Calculated properties

Calculations on Ti4Nb9 (space group I4/m) with r2SCAN (remark: the magnetic order is undecided) yield a highest magnetic moment on any atom of 0.22 Bohr magnetons, a μ_0M_s of 0.08 T, an abs((N_↑ − N_↓)/(N_↑ + N_↓)) at E_F of 3 % and a magnetic energy difference ΔE = E_other − E_FM (lowest-energy other order) of 1 meV per magnetic atom.
Calculations on FeMnTl3Te4 (space group P1) with r2SCAN yield a heat of formation of -0.33 eV per atom.
With r2SCAN, we obtain for OsCrBa2O6 (space group P63mc) a heat of formation of -2.41 eV per atom.
With r2SCANh, we obtain for Cu3PS4 (space group P-43m) a total magnetic moment per atom of 0.00 Bohr magnetons per atom.
With r2SCAN+rVV10, we obtain for Al2TlAsO6 (space group P-3) a mass per unit volume of 5.89 g/cm3 and an atomisation energy per atom of 5.22 eV per atom.
With PBE, we obtain for HoAl4 (space group Imma) a heat of formation of -0.33 eV per atom.
Calculations on AlSbO4 (space group P2/c) with diffusion Monte Carlo on cohesion (with LDA's fixed nodes, against r2SCAN) yield a DMC correction to the cohesive energy of 0.09 eV per atom.
Calculations on PtCo3 (space group I4/mmm) with r2SCAN yield an atomic volume of 12.1 A^3/atom.
With r2SCAN, we obtain for Be4URbAs4 (space group P4/mmm) a heat of formation of -0.50 eV per atom.
Calculations on H5O2Cl (space group P2/m) with optB86b-vdW yield a calculated minimum direct band gap of 4.64 eV.
Calculations on FeNiRbF7 (space group P4mm) with r2SCAN yield a highest magnetic moment on any atom of 3.87 Bohr magnetons, a μ_0M_s of 0.00 T and a magnetic energy difference ΔE = E_other − E_FM (lowest-energy other order) of -53 meV per magnetic atom.
Calculations on Ti2MgN (space group P63/mmc) with r2SCAN yield an atomic volume of 14.6 A^3/atom.
Calculations on AlKO2 (space group Cmce) with r2SCAN yield a total magnetic moment per atom of 0.00 Bohr magnetons per atom.
Calculations on CsTl2O2F3 (space group R-3m) with r2SCAN+rVV10 yield a total magnetic moment per atom of 0.00 Bohr magnetons per atom.
With r2SCAN, we obtain for Ru2CdO4 (space group I41/amd) a heat of formation of -1.01 eV per atom.
Calculations on TiLaAsO6 (space group P312) with HSE06 yield a calculated minimum direct band gap of 4.47 eV.
Calculations on LaRuSn2 (space group Cmcm) with PBE yield an atomic volume of 23.8 A^3/atom.
Calculations on MgThI5Br (space group P1) with r2SCAN+U+rVV10 yield a calculated E_g of 3.08 eV.
Calculations on NiMn2As (space group Cmcm) with r2SCAN yield a total magnetic moment per atom of 0.00 Bohr magnetons per atom.
Calculations on Co2KAs2 (space group I4/mmm) with r2SCAN+rVV10 yield a mass per unit volume of 5.44 g/cm3, an energy above the convex hull of competing phases of -41 meV/atom, an atomisation energy per atom of 3.78 eV per atom and a DOS(E_F) of 0.35 per eV per atom.
With r2SCAN, we obtain for TaRb3Te5 (space group P63/m) a heat of formation of -0.85 eV per atom.
Calculations on Mn2LiP2 (space group P-4m2) with r2SCAN yield a mass per unit volume of 3.31 g/cm3, an atomisation energy per atom of 3.43 eV per atom and a DOS(E_F) of 0.359 per eV per atom.
With r2SCAN+rVV10, we obtain for LaSbAs (space group C2/m) a mass per unit volume of 6.74 g/cm3, an energy above the convex hull of competing phases of 41 meV/atom, an atomisation energy per atom of 4.54 eV per atom and a DOS(E_F) of 0.14 per eV per atom.
With HSE06+D3, we obtain for CrSc2FeN4 (space group Fmmm) a calculated E_g of 1.52 eV.
Calculations on Pd3MnLiO5 (space group F222) with r2SCAN+U yield a mass per unit volume of 6.51 g/cm3, an energy above the convex hull of competing phases of 70 meV/atom and a DOS(E_F) of 0.11 per eV per atom.
Calculations on NiCrSi (space group Pnma) with r2SCAN yield a bulk elastic modulus of 151 GPa.
With r2SCAN, we obtain for Co5FeScP4 (space group Amm2) an atomic volume of 11.3 A^3/atom.
Calculations on Pd4Tb3Ge4 (space group Immm) with PBE yield a heat of formation of -0.90 eV per atom.
Calculations on Ni9Ti8Ge2 (space group P-6m2) with r2SCAN yield an atomic volume of 13.1 A^3/atom.
With r2SCAN, we obtain for Cd3AgPd2 (space group P4/mmm) a total magnetic moment per atom of 0.00 Bohr magnetons per atom.
With r2SCAN+rVV10, we obtain for CsBeAlAs2 (space group I-4m2) a mass per unit volume of 4.42 g/cm3 and an atomisation energy per atom of 3.53 eV per atom.
Calculations on MoGdO4Cl (space group C2/m) with r2SCAN yield a mass per unit volume of 4.70 g/cm3 and an atomisation energy per atom of 5.90 eV per atom.